HSE12s run on Mg2Pd4AuBi in R-3m, (11-20) surface, 4.5 Å film finished: work function = 4.17 eV
HSE06 run on Ta2WMo6(100) surface in C2/m, 12.2 Å film finished: work function = 3.89 eV
vdW-DF3-opt2 run on Sc3Co2Si4(010) surface in C2/m, 7.8 Å film finished: work function = 4.44 eV
r²SCAN run on CoAl3 in P42/mnm, (100) surface, 9.3 Å film finished: work function = 4.30 eV
GGA-PBEsol run on VCr7(100) surface in I4/mmm, 4.0 Å film finished: work function = 4.73 eV
r²SCAN run on Pt4Ni5(110) surface in C2/m, 13.3 Å film finished: work function = 4.93 eV
BEEF-vdW run on TiCoGe(100) surface in Pnma, 9.2 Å film finished: work function = 3.22 eV
HSE06 run on Hf3IrAl3Si2(10-10) surface in P-62m, 5.7 Å film finished: work function = 3.54 eV
GAM run on LaIrZn(11-20) surface in P-6m2, 8.6 Å film finished: work function = 3.44 eV
LDA run on Ti2Cr2C3(110) surface in C2/m, 11.3 Å film finished: work function = 3.30 eV
rVV10 run on lithium hexachloroiridate(IV) (Li2IrCl6) in R-3, free-standing 2D crystal, 1 layer finished: work function = 7.02 eV
HSE06 run on Au6Ag5Ge(001) surface in Immm, 6.1 Å film finished: work function = 4.56 eV
r²SCAN run on Hf2Ni3CuAl2 in P3m1, (11-20) surface, 4.1 Å film finished: work function = 4.38 eV
GGA-PBEsol run on Sc4TiIr5(101) surface in P4/mmm, 12.2 Å film finished: work function = 3.67 eV
GAM run on CrPd3Cu3(0001) surface in P6_3/m, 11.0 Å film (remark: not the ground state) finished: work function = 4.66 eV
GGA-PBEsol run on Mg3Gd(110) surface in Fm-3m, 5.1 Å film (remark: not the ground state) finished: work function = 3.44 eV
r2SCAN+SOC run on Ti3TaIn2 in P4/mmm, (110) surface, 9.3 Å film finished: work function = 4.50 eV
r²SCAN run on RuPdO4, (010) thin film, about 10 Å thick ({110} on the underlying tetragonal axes), with S for the outermost O finished: work function = 5.96 eV
HSE06 run on RuCoNiAl, (100) film, about 7 Å thick, with Pt for the outermost Al (remark: doubtful) finished: work function = 4.61 eV
GGA-PBEsol run on W2CoPt(100) surface in I4/mmm, 7.5 Å film finished: work function = 4.73 eV
r²SCAN run on HfPdCuGa in F-43m, (110) surface, 8.8 Å film finished: work function = 4.34 eV
MS-PBEl run on Pt3In8Ga(111) surface in Pm-3m, 11.1 Å film finished: work function = 4.01 eV
HSE06 run on Hf2CuGa(110) surface in Fm-3m, 4.6 Å film finished: work function = 4.22 eV
GGA-PBEsol run on V4W3Mn(110) surface in P4/mmm, 4.2 Å film finished: work function = 4.75 eV
HSE03 run on TaPd3(0001) surface in P6_3/mmc, 11.5 Å film finished: work function = 4.71 eV
SCAN+rVV10 run on BaMg3(0001) surface in P6_3/mmc, 5.4 Å film finished: work function = 2.64 eV
GGA-PBEsol run on HfPdCu(110) surface in I4mm, 9.5 Å film finished: work function = 4.36 eV
HSE03 run on CoCu4, (0001) thin film, about 10 Å thick ({111} on the underlying cubic axes), with Ag for the outermost Cu (remark: doubtful) finished: work function = 4.53 eV
r²SCAN run on BaCu2In(11-20) surface in R-3m, 9.0 Å film finished: work function = 3.16 eV
HISS run on MgVRu2 in P4/mmm, (110) surface, 6.3 Å film finished: work function = 4.44 eV
LDA run on ZrIr2In in I4/mmm, (100) surface, 4.3 Å film finished: work function = 4.36 eV
HISS run on TiMo2Al2, (100) thin film, about 10 Å thick (on the ordered crystal's own axes), with Pt for the outermost Al finished: work function = 4.31 eV